FeCo3 in C2/m, No. 12 by r²SCAN => saturation magnetic polarisation Js 2.24 T, spin polarisation at the Fermi level -63 %
Ta2SiC in P6_3/mmc, No. 194 by r²SCAN => ε2^inter(3 eV) 16, ε2^inter(5 eV) 10
KCrO2 in P63/mmc by r2SCAN+U => separation of the two highest valence bands in the VBM spin channel 0.00 eV
C13H11F6N4P in P21/m by r2SCAN+rVV10 => electron effective mass along the b axis 11 m0, conduction-band effective mass at 4° from the c axis 32 m0